## Cu2GaCrO4 (P-3m1), at 300 K
r2SCAN+U results
median free path of the heat carriers: 170 nm
median heat-carrier speed: 3.6 km s⁻¹
κ-weighted median phonon relaxation time: 42 ps

## MnSn2(BO3)2 (C2/m), T = 600 K
r2SCAN+U+rVV10 results
phonon frequency at 50% of cumulative κ_lat (grain size 100 nm): 47 cm⁻¹
phonon frequency at 90% of cumulative κ_lat (grain size 100 nm): 194 cm⁻¹

## NbVS5 (P2_1/m)
r2SCAN+rVV10 results
formation energy from the elements: -1.02 eV per atom

## BaSrMnO4 (I4mm)
r2SCAN+U results
remark: without LO-TO splitting
highest phonon wavenumber at q = 0 (without LO–TO splitting): 521 cm⁻¹

## MgSn3Se4 (R-3m)
r2SCAN+rVV10 results
average on-site IFC (Mg): 45 N/m
average on-site IFC (Sn): 48 N/m
average on-site IFC (Se): 56 N/m

## trirutile-type magnesium tantalate
r2SCAN results
compressive thermal stress along a per unit temperature rise in a fixed cell at room temperature: 3.5 MPa/K
thermal pressure coefficient along the b axis at room temperature: 3.5 MPa/K
c-axis thermal pressure coefficient at room temperature: 5.1 MPa/K

## InGaSnO5 (P2/m), free holes
r2SCAN+SOC results
remark: The holes are so heavy that they may hop rather than move in bands, which the calculation assumes
thermoelectric power at room temperature and a carrier density of 1e+18 cm⁻³: 778 μV K⁻¹
thermoelectric power at room temperature and a carrier density of 1e+19 cm⁻³: 579 μV K⁻¹
thermoelectric power at room temperature and a carrier density of 1e+20 cm⁻³: 382 μV K⁻¹
thermoelectric power at room temperature and a carrier density of 1e+21 cm⁻³: 192 μV K⁻¹

## Mo3Te2S4 (P3m1)
HSE06+SOC results
intrinsic conductivity normalised by the relaxation time τ at room temperature: 31 ×10¹⁸ per Ω m s
intrinsic conductivity normalised by the relaxation time τ at 600 K: 31 ×10¹⁸ per Ω m s
intrinsic conductivity normalised by the relaxation time τ at 900 K: 33 ×10¹⁸ per Ω m s

## CsHS2O7 (P-1)
r2SCAN results
static dielectric constant ε_0: 5.2

## ordered Ba0.5Sr0.5Te (P4/mmm), T = 600 K
r2SCAN+rVV10 results
median free path of the heat carriers: 14 nm
median heat-carrier speed: 1.7 km s⁻¹
κ-weighted median phonon relaxation time: 6.9 ps

## Ag2HgSiSe3S (Cm)
HSE06+SOC results
intrinsic conductivity normalised by the relaxation time τ at 600 K: 3.3e-05 ×10¹⁸ per Ω m s
intrinsic conductivity normalised by the relaxation time τ at 900 K: 0.0034 ×10¹⁸ per Ω m s

## bilayer calcium ruthenate (Cmc2_1)
PBEsol+U results
remark: signs depend on the cell's orientation
e14 coefficient: 0.00 C m⁻²
e16 coefficient: -0.20 C m⁻²
e21 coefficient: 0.06 C m⁻²
e22 coefficient: -0.40 C m⁻²
e23 coefficient: 0.17 C m⁻²
e25 coefficient: -0.08 C m⁻²